- bcc Mo Σ19 (116)[1$\bar{1}$0] symmetric tilt grain boundary containing In, Γ = 1/0.61 atoms/nm²: RPBE (remark: the same calculation in r2SCAN missed its lab check) solute binding energy at the most stable site relative to a substitutional site in bulk Mo, negative if bound -1.32 eV